Relaxed structures from a DFT study of interstitial O at the C core of the 90° Shockley partial in SiC (F-43m)

They can include metastable forms and reference structures, such as a clean host or a free molecule. Learned potentials proposed many of the starting structures, and made any amorphous part.

The defect in the dipole's cell (C288OSi288, charge +2), relaxed in r2SCAN:
577
Lattice="15.0888 -15.1411 0.0158 16.9147 15.1411 -0.0209 0 0 12.3218" pbc="T T T"
C 15.713 -12.925 0.02
Si 17.458 -12.279 0.018
C 12.054 -10.414 0.022
C 17.396 -10.398 0.011
Si 13.836 -9.776 0.018
C 8.444 -7.887 0.026
C 13.822 -7.881 0.012
Si 15.606 -7.253 0.008
Si 10.24 -7.245 0.012
C 15.641 -5.362 0.005
Si 22.681 -4.806 0.008
Si 6.601 -4.706 0.017
Si 12.088 -4.719 0.005
C 6.528 -2.807 0.011
C 12.186 -2.822 0.003
Si 2.877 -2.202 0.015
Si 14.029 -2.201 0.001
C 2.63 -0.31 0.032
C 14.28 -0.314 0.002
Si 0.807 0.327 0.01
Si 6.044 0.373 0.032
C 27.267 2.148 0.03
Si 29.043 2.832 0.012
Si 12.827 2.904 -0.005
C 18.153 4.734 -0.004
C 23.553 4.676 0.031
C 12.863 4.763 -0.001
Si 25.355 5.32 0.02
Si 14.631 5.38 -0.004
Si 19.952 5.351 0.003
C 9.337 7.237 -0.01
C 14.635 7.255 -0.001
C 19.967 7.252 0.002
Si 11.102 7.849 0.008
Si 16.4 7.889 -0.004
Si 21.756 7.881 0.01
C 11.076 9.707 0.029
C 16.362 9.779 -0.007
C 21.732 9.787 0
Si 18.127 10.408 -0.006
C 18.032 12.301 -0.01
Si 24.461 -2.373 0.112
Si 10.934 0.506 0.108
Si 23.549 2.746 0.063
C 24.939 -0.579 0.42
C 26.401 -0.629 0.99
Si 8.785 0.517 1.201
C 20.031 -10.369 1.534
C 16.492 -7.881 1.548
C 21.772 -7.887 1.535
Si 23.542 -7.298 1.543
Si 18.261 -7.248 1.543
C 23.53 -5.458 1.545
C 18.289 -5.369 1.54
Si 20.064 -4.755 1.539
Si 9.365 -4.672 1.517
Si 14.771 -4.729 1.546
C 20.143 -2.872 1.531
C 14.874 -2.835 1.545
C 9.403 -2.735 1.462
Si 26.928 -2.397 1.465
Si 21.92 -2.276 1.539
Si 11.323 -2.164 1.528
Si 16.695 -2.205 1.534
C 22.185 -0.389 1.479
C 16.931 -0.318 1.52
Si 13.492 0.342 1.55
Si 18.766 0.31 1.49
Si 30.16 0.328 1.526
C 3.263 2.23 1.54
C 13.64 2.224 1.536
C 18.96 2.198 1.522
C 8.447 2.319 1.473
Si 20.801 2.799 1.528
Si 4.98 2.911 1.519
Si 15.427 2.856 1.534
Si 10.203 2.953 1.529
C 15.493 4.739 1.536
C 20.848 4.706 1.54
C 10.218 4.794 1.536
Si 6.695 5.405 1.509
Si 11.99 5.386 1.539
Si 17.277 5.37 1.535
C 11.987 7.245 1.547
C 17.29 7.261 1.537
Si 13.747 7.877 1.539
Si 19.071 7.889 1.539
C 13.71 9.755 1.536
C 19.041 9.787 1.536
Si 15.459 10.401 1.533
Si 20.82 10.424 1.538
C 15.364 12.292 1.525
Si 17.106 12.933 1.526
C 16.887 14.827 1.527
C 13.056 -12.921 1.567
Si 14.818 -12.287 1.561
C 14.743 -10.4 1.557
Si 11.136 -9.8 1.566
Si 16.507 -9.765 1.552
C 11.132 -7.883 1.556
Si 12.931 -7.251 1.554
Si 7.545 -7.241 1.566
C 7.55 -5.302 1.553
C 12.964 -5.349 1.55
Si 25.276 -4.849 1.606
C 3.826 -2.816 1.56
Si 5.608 -2.159 1.571
C 5.336 -0.265 1.613
C 11.714 -0.295 1.584
Si 3.47 0.349 1.567
C 24.393 2.095 1.647
Si 26.283 2.707 1.594
C 26.254 4.657 1.558
Si 22.658 5.32 1.569
C 22.669 7.247 1.552
C 25.223 -3.015 1.677
Si 23.97 0.205 1.849
O 26.27 -0.032 2.27
C 9.087 -0.279 2.932
Si 8.589 -2.121 3.036
C 19.549 -0.336 3.048
Si 21.355 0.263 3.005
Si 7.581 2.959 3.023
C 7.581 4.802 3.045
C 15.72 -12.921 3.101
Si 17.465 -12.277 3.098
C 12.072 -10.387 3.105
C 17.399 -10.398 3.092
Si 13.847 -9.762 3.097
Si 19.15 -9.754 3.083
C 8.444 -7.885 3.104
C 13.831 -7.873 3.092
C 19.133 -7.887 3.082
Si 20.895 -7.27 3.077
Si 10.237 -7.233 3.092
Si 15.612 -7.248 3.088
C 15.646 -5.36 3.084
C 20.902 -5.416 3.079
C 10.255 -5.301 3.078
Si 22.668 -4.844 3.081
Si 6.652 -4.651 3.098
Si 12.079 -4.706 3.089
Si 17.432 -4.732 3.08
C 22.675 -3.019 3.077
C 27.824 -2.86 3.064
C 12.157 -2.802 3.094
C 17.532 -2.846 3.075
C 6.648 -2.674 3.095
Si 2.868 -2.203 3.092
Si 14.02 -2.195 3.086
Si 19.325 -2.223 3.069
C 2.634 -0.308 3.094
C 14.278 -0.308 3.1
C 29.302 -0.31 3.056
Si 0.822 0.331 3.081
Si 16.102 0.328 3.073
Si 10.867 0.362 3.101
C 11.014 2.242 3.062
C 16.28 2.213 3.071
C 21.663 2.153 3.09
C 27.304 2.244 3.148
C 5.829 2.345 3.07
Si 18.089 2.842 3.065
Si 12.793 2.865 3.073
Si 29.069 2.872 3.095
C 12.846 4.739 3.077
C 18.158 4.736 3.072
C 23.553 4.673 3.131
Si 25.356 5.324 3.1
Si 9.345 5.407 3.071
Si 14.621 5.369 3.075
Si 19.959 5.355 3.079
C 14.628 7.249 3.077
C 9.338 7.254 3.075
C 19.977 7.263 3.078
Si 11.108 7.854 3.092
Si 16.397 7.886 3.075
Si 21.772 7.898 3.087
C 11.087 9.707 3.113
C 16.359 9.776 3.072
C 21.763 9.826 3.078
Si 12.817 10.378 3.075
Si 18.123 10.407 3.073
C 18.026 12.3 3.067
Si 14.455 12.931 3.056
Si 24.358 -2.343 3.247
Si 5.991 0.505 3.19
Si 23.543 2.742 3.18
Si 27.527 0.394 3.262
C 23.853 -0.509 3.733
Si 8.129 0.523 4.286
C 22.312 -0.503 4.398
Si 14.823 -12.287 4.645
C 14.744 -10.399 4.639
C 20.034 -10.363 4.631
Si 11.156 -9.766 4.646
Si 16.509 -9.765 4.633
C 11.143 -7.862 4.634
C 16.492 -7.882 4.629
C 21.781 -7.877 4.618
Si 23.55 -7.276 4.631
Si 7.544 -7.238 4.644
Si 12.938 -7.242 4.631
Si 18.261 -7.25 4.623
C 18.287 -5.373 4.621
C 23.548 -5.424 4.634
C 7.549 -5.303 4.638
C 12.97 -5.345 4.625
Si 20.061 -4.764 4.617
Si 9.363 -4.672 4.631
Si 14.775 -4.727 4.624
C 20.134 -2.892 4.612
C 3.814 -2.829 4.627
C 14.878 -2.837 4.621
C 9.399 -2.735 4.629
Si 21.908 -2.327 4.599
Si 5.585 -2.163 4.631
Si 16.694 -2.204 4.614
Si 26.968 -2.246 4.635
C 16.925 -0.317 4.611
Si 3.425 0.348 4.644
Si 13.445 0.347 4.64
Si 18.739 0.316 4.59
Si 30.186 0.326 4.614
C 3.261 2.233 4.626
C 13.632 2.224 4.616
C 18.946 2.205 4.608
C 8.438 2.322 4.559
Si 20.779 2.818 4.612
Si 4.981 2.918 4.626
Si 10.198 2.916 4.596
Si 15.426 2.852 4.611
C 15.492 4.737 4.614
C 20.841 4.719 4.623
C 26.284 4.733 4.647
C 10.216 4.772 4.606
Si 22.65 5.334 4.648
Si 6.7 5.409 4.596
Si 11.986 5.379 4.619
Si 17.277 5.367 4.613
C 11.987 7.241 4.628
C 17.29 7.258 4.614
C 22.665 7.256 4.632
Si 13.747 7.878 4.615
Si 19.071 7.885 4.617
C 13.712 9.757 4.611
C 19.039 9.783 4.612
Si 15.46 10.403 4.609
Si 20.817 10.416 4.616
C 15.365 12.296 4.599
Si 17.111 12.933 4.606
C 16.909 14.828 4.601
C 13.06 -12.922 4.653
Si 25.304 -4.814 4.67
C 25.287 -2.958 4.722
Si 11.293 -2.163 4.652
C 26.79 -0.358 4.706
C 5.202 -0.287 4.68
C 11.573 -0.273 4.689
C 24.577 2.147 4.745
Si 26.354 2.84 4.686
Si 25.008 0.263 4.969
C 7.827 -0.289 6.002
Si 21.505 0.26 6.029
Si 8.323 -2.156 6.109
Si 19.332 -2.22 6.142
C 19.621 -0.337 6.09
Si 16.091 0.327 6.146
C 21.69 2.159 6.129
Si 18.082 2.844 6.147
Si 7.585 2.945 6.11
C 7.58 4.792 6.13
Si 9.346 5.394 6.145
C 18.035 12.301 6.148
C 15.722 -12.922 6.185
Si 17.464 -12.276 6.181
C 12.061 -10.404 6.186
C 17.401 -10.393 6.174
Si 13.841 -9.77 6.18
Si 19.15 -9.737 6.165
C 8.442 -7.874 6.188
C 13.826 -7.876 6.173
C 19.14 -7.868 6.163
Si 10.24 -7.239 6.174
Si 15.609 -7.249 6.169
Si 20.908 -7.25 6.159
C 15.643 -5.36 6.166
C 20.928 -5.38 6.16
C 10.27 -5.325 6.159
Si 22.701 -4.784 6.173
Si 6.601 -4.705 6.177
Si 12.088 -4.717 6.166
Si 17.431 -4.732 6.16
C 22.753 -2.901 6.172
C 27.852 -2.912 6.161
C 6.528 -2.806 6.171
C 12.186 -2.821 6.164
C 17.532 -2.843 6.155
Si 2.88 -2.202 6.175
Si 14.029 -2.2 6.162
C 2.641 -0.309 6.193
C 14.279 -0.313 6.162
C 29.387 -0.33 6.163
Si 0.825 0.329 6.176
Si 27.59 0.28 6.192
Si 6.044 0.374 6.192
C 16.274 2.213 6.152
C 27.283 2.176 6.214
C 5.875 2.258 6.151
C 11.061 2.342 6.152
Si 23.548 2.758 6.223
Si 29.055 2.844 6.183
Si 12.827 2.905 6.154
C 18.153 4.734 6.155
C 23.55 4.685 6.192
C 12.864 4.765 6.158
Si 25.35 5.341 6.181
Si 14.631 5.383 6.154
Si 19.952 5.353 6.162
C 9.342 7.243 6.151
C 14.635 7.259 6.155
C 19.967 7.253 6.161
Si 11.106 7.857 6.17
Si 16.401 7.89 6.154
Si 21.756 7.882 6.169
C 11.084 9.718 6.193
C 16.364 9.779 6.15
C 21.732 9.789 6.16
Si 12.829 10.361 6.156
Si 18.129 10.408 6.153
Si 14.476 12.913 6.151
Si 24.523 -2.32 6.317
Si 10.934 0.507 6.269
C 25.052 -0.5 6.777
Si 8.786 0.517 7.36
C 26.576 -0.495 7.525
C 9.403 -2.734 7.623
C 22.151 -0.382 7.626
Si 18.757 0.312 7.649
C 8.447 2.319 7.634
C 13.066 -12.931 7.731
Si 14.822 -12.288 7.726
C 14.743 -10.401 7.718
C 20.034 -10.367 7.695
Si 11.131 -9.8 7.726
Si 16.507 -9.765 7.714
C 11.13 -7.883 7.717
C 16.492 -7.882 7.708
C 21.777 -7.883 7.696
Si 12.929 -7.252 7.714
Si 23.547 -7.292 7.704
Si 7.543 -7.235 7.729
Si 18.261 -7.248 7.704
C 18.289 -5.368 7.7
C 23.542 -5.449 7.708
C 7.548 -5.299 7.715
C 12.963 -5.35 7.711
Si 20.064 -4.752 7.699
Si 9.364 -4.671 7.679
Si 14.77 -4.73 7.706
C 20.141 -2.87 7.689
C 3.828 -2.816 7.721
C 14.872 -2.836 7.705
Si 21.916 -2.273 7.697
Si 26.963 -2.331 7.71
Si 5.609 -2.159 7.733
Si 11.323 -2.163 7.689
Si 16.692 -2.205 7.694
C 11.716 -0.295 7.745
C 16.926 -0.318 7.679
Si 3.475 0.349 7.731
Si 13.493 0.342 7.711
Si 30.197 0.318 7.698
C 3.266 2.23 7.704
C 13.641 2.224 7.696
C 18.957 2.2 7.681
Si 26.268 2.738 7.737
Si 20.795 2.803 7.687
Si 4.982 2.912 7.681
Si 15.428 2.855 7.694
Si 10.203 2.953 7.689
C 15.494 4.738 7.694
C 20.846 4.709 7.701
C 26.243 4.675 7.716
C 10.219 4.794 7.695
Si 22.653 5.327 7.73
Si 6.697 5.407 7.67
Si 11.991 5.385 7.699
Si 17.277 5.37 7.695
C 11.99 7.242 7.706
C 17.29 7.26 7.696
C 22.667 7.252 7.713
Si 13.75 7.873 7.698
Si 19.072 7.888 7.699
C 13.717 9.748 7.696
C 19.042 9.787 7.696
Si 15.465 10.395 7.693
Si 20.821 10.423 7.699
C 15.379 12.281 7.686
Si 17.116 12.928 7.69
C 16.914 14.822 7.693
Si 25.292 -4.843 7.771
C 5.339 -0.265 7.775
C 24.38 2.11 7.815
C 25.264 -3.004 7.855
Si 23.897 0.231 8.009
C 9.087 -0.279 9.092
Si 27.397 0.265 9.115
Si 19.148 -9.756 9.245
C 19.131 -7.889 9.243
Si 15.606 -7.255 9.248
Si 20.893 -7.273 9.238
C 15.641 -5.365 9.244
C 20.898 -5.42 9.238
C 10.254 -5.303 9.24
Si 22.664 -4.851 9.24
Si 17.428 -4.735 9.24
C 22.665 -3.028 9.229
C 27.852 -2.913 9.245
C 17.525 -2.848 9.234
Si 14.019 -2.196 9.247
Si 19.317 -2.225 9.227
Si 8.589 -2.121 9.197
C 19.535 -0.336 9.207
C 29.287 -0.337 9.184
Si 0.828 0.327 9.248
Si 16.102 0.327 9.236
Si 21.332 0.264 9.164
C 11.014 2.241 9.223
C 16.28 2.213 9.232
C 21.654 2.153 9.25
C 27.246 2.165 9.245
C 5.829 2.344 9.232
Si 18.088 2.842 9.228
Si 29.034 2.822 9.239
Si 12.793 2.863 9.234
Si 7.581 2.957 9.184
C 12.846 4.736 9.238
C 18.157 4.735 9.234
C 7.58 4.8 9.206
Si 9.344 5.403 9.231
Si 14.622 5.364 9.235
Si 19.958 5.355 9.241
C 9.338 7.249 9.236
C 14.631 7.241 9.235
C 19.976 7.263 9.24
Si 16.398 7.882 9.236
Si 21.771 7.899 9.249
C 16.363 9.77 9.233
C 21.763 9.827 9.24
Si 12.829 10.35 9.24
Si 18.126 10.404 9.235
C 18.032 12.296 9.23
Si 14.466 12.914 9.216
C 15.721 -12.925 9.264
Si 17.465 -12.279 9.261
C 12.052 -10.42 9.262
C 17.397 -10.4 9.253
Si 13.834 -9.78 9.257
C 8.441 -7.884 9.267
C 13.823 -7.885 9.252
Si 10.235 -7.235 9.254
Si 6.651 -4.651 9.26
Si 12.078 -4.708 9.25
C 12.156 -2.803 9.256
C 6.647 -2.674 9.258
Si 2.871 -2.204 9.255
C 2.638 -0.309 9.259
C 14.278 -0.309 9.261
Si 10.867 0.361 9.261
Si 23.528 2.758 9.34
C 23.544 4.682 9.291
Si 25.35 5.327 9.26
Si 11.109 7.844 9.252
C 11.092 9.691 9.273
Si 24.346 -2.356 9.393
Si 5.992 0.504 9.354
C 23.823 -0.523 9.818
Si 8.128 0.521 10.446
C 22.298 -0.514 10.542
Si 21.892 -2.34 10.75
C 26.715 -0.391 10.654
Si 30.148 0.308 10.746
C 8.438 2.32 10.721
C 13.04 -12.939 10.802
Si 14.807 -12.297 10.8
C 14.735 -10.409 10.798
C 20.031 -10.366 10.792
Si 11.148 -9.784 10.802
Si 16.501 -9.771 10.793
C 11.139 -7.874 10.793
C 16.486 -7.887 10.789
C 21.775 -7.884 10.779
Si 18.255 -7.255 10.783
Si 23.544 -7.287 10.79
Si 7.543 -7.241 10.807
Si 12.933 -7.249 10.791
C 12.968 -5.35 10.786
C 18.28 -5.378 10.78
C 23.537 -5.439 10.792
C 7.549 -5.305 10.801
Si 20.053 -4.771 10.776
Si 25.295 -4.839 10.822
Si 9.362 -4.674 10.792
Si 14.772 -4.731 10.785
C 20.121 -2.898 10.768
C 3.814 -2.83 10.79
C 14.876 -2.839 10.782
C 9.399 -2.736 10.791
Si 26.947 -2.287 10.759
Si 5.584 -2.163 10.794
Si 11.293 -2.164 10.813
Si 16.693 -2.206 10.776
C 5.201 -0.288 10.843
C 16.925 -0.319 10.775
Si 3.425 0.346 10.809
Si 13.445 0.346 10.802
Si 18.739 0.315 10.756
C 3.26 2.23 10.788
C 13.632 2.223 10.777
C 18.945 2.204 10.772
Si 20.777 2.815 10.777
Si 26.332 2.801 10.813
Si 4.98 2.915 10.788
Si 10.197 2.913 10.757
Si 15.426 2.851 10.773
C 15.492 4.736 10.776
C 20.839 4.717 10.786
C 26.279 4.706 10.796
C 10.215 4.768 10.767
Si 22.648 5.335 10.813
Si 6.697 5.404 10.757
Si 11.986 5.373 10.78
Si 17.277 5.366 10.776
C 11.987 7.232 10.789
C 17.289 7.257 10.777
C 22.664 7.256 10.795
Si 13.751 7.86 10.775
Si 19.071 7.884 10.78
C 13.721 9.727 10.769
C 19.038 9.781 10.776
Si 15.462 10.393 10.77
Si 20.816 10.415 10.779
C 15.371 12.285 10.762
Si 17.11 12.929 10.767
C 16.891 14.823 10.757
C 25.265 -2.994 10.864
C 11.572 -0.274 10.85
C 24.55 2.134 10.887
Si 24.944 0.241 11.029
C 7.827 -0.29 12.164
Si 21.524 0.251 12.201
Si 27.546 0.271 12.16
Si 19.145 -9.742 12.325
C 19.133 -7.875 12.323
Si 20.9 -7.26 12.319
C 20.913 -5.394 12.319
C 10.27 -5.329 12.32
Si 17.429 -4.734 12.322
C 27.851 -2.953 12.278
C 22.711 -2.936 12.32
C 17.532 -2.845 12.316
Si 8.323 -2.157 12.271
Si 19.334 -2.223 12.305
C 19.632 -0.341 12.254
C 29.339 -0.342 12.304
Si 16.092 0.326 12.31
C 16.274 2.212 12.314
C 21.692 2.152 12.292
C 5.875 2.256 12.312
C 11.061 2.342 12.313
Si 18.082 2.843 12.311
Si 7.584 2.943 12.271
C 7.578 4.789 12.291
Si 9.344 5.39 12.306
Si 12.828 10.333 12.3
Si 14.462 12.902 12.299
